1. SiH3 adsorbed on Ru(10-15) precovered with 5.9 Si per nm², 1.35 nm² cell: rev-vdW-DF2 minimum adsorbate–surface Si–Ru distance 2.31 Å, minimum adsorbate–surface H–Ru distance 1.70 Å, d_max(Si-H) within the adsorbate 1.80 Å